Simulation summary

ordered TiSi0.5Ge0.5 (No. 187) (ε_biax = +2% in the (11-20) plane) was studied in rSCAN (remark: doubtful), where its mean density of states in a window of roughly ±0.2 eV centred on EF equals 0.362 states/eV per atom. Within TPSS, AsO2 (P42/mnm) is found to have a mean density of states in a window of roughly ±0.2 eV centred on EF of 0.312 states/eV per atom. Sn2Co3Se2 (No. 166) (in the Co3Sn2S2 lattice) was studied in PBEsol, where its mean density of states in a window of roughly ±0.2 eV centred on EF equals 0.561 states/eV per atom, its spin polarization around the Fermi energy equals 13.65 % and its maximum local spin moment equals 0.225 Bohr magnetons. Within PBEsol, Al2Ag3Ni3 (No. 25) (+2% biaxial strain in (001), no Poisson relaxation) is found to have a mean density of states in a window of roughly ±0.2 eV centred on EF of 0.603 states/eV per atom.